First-principles data

an NbOI2-type monolayer of TaOBr2, relaxed from a polar start | PBEsol (remark: the same calculation in r2SCAN+rVV10 missed its lab check; it has no polar well) | metal off-center displacement along the metal–oxygen chain axis 0.000 Å
individual tantalum adatom on the surface of monolayer 1T-HfS₂ | transition-state theory on r2SCAN+rVV10 (remark: this method missed its lab check on barriers) | per-path rate constant for hopping in the lowest-barrier direction at 25 °C 1e-06 s⁻¹ | per-path rate constant for hopping in the lowest-barrier direction at 100 °C 0.0055 s⁻¹ | per-path rate constant for hopping in the lowest-barrier direction at 250 °C 100 s⁻¹ | per-path rate constant for hopping in the lowest-barrier direction at 400 °C 23000 s⁻¹
monoclinic HfO₂(1̄11), hydroxylated with 2.3 nm⁻² terminal OH, 2.3 nm⁻² bridging OH and 2.3 nm⁻² H₂O, reaction O-H* + GaMe3 → O-GaMe2* + CH4 (first ligand exchange), 1.31 nm² cell | HSE06-D3(BJ)//r2SCAN+rVV10 (remark: not checked against measurements) | energy of the separated products relative to the separated reactants -2.09 eV | best-site reaction energy including product desorption, from separated reactants to separated products (best of the sites found) -2.22 eV | energy change from separated reactants to products still adsorbed on the surface -2.39 eV | E_des of the gaseous product 0.30 eV
C₂H₆* → C₂H₅* + H* on the Si/Ti-terminated C54-TiSi₂(131) surface (lattice parameters a < b < c) | harmonic transition-state theory on optB88-vdW//rev-vdW-DF2 (remark: the same calculation in rev-vdW-DF2 missed its lab check on barriers; the barrier may be too low, as DFT didn't follow the whole path) | log10 k_f(200 °C) in s⁻¹ 3.4 | log10 k_f(300 °C) in s⁻¹ 4.8 | log10 k_f(400 °C) in s⁻¹ 5.8 | 300 °C reverse rate constant per site at unit coverages, log10(k/s⁻¹) 7.8 | log10 of the reaction probability per incident gas molecule at 300 °C -5.1